Within HSE06 on r²SCAN geometries, an O atom (neighbours Ga at 2.00 Å (which has 4 O), Ga at 2.01 Å (5 O), In at 2.18 Å (4 O), In at 2.24 Å (4 O); 3.16 Å from the defect) at an O vacancy (charge +1; the missing O was bonded to 2 In and 2 Zn; nearest metals In at 2.2 Å, Zn at 2.4 Å, In at 2.5 Å, Zn at 2.6 Å and Ga at 3.7 Å) in InGaZnO$_{4}$ (amorphous, low density, 5.24 g/cm³) (remark: a learned potential made the glass; this form is never the stable one in HSE06) is found to have a net s spin on the atom (in its PAW sphere) of 0.016 electrons and a net p spin on the atom (in its PAW sphere) of 0.110 electrons.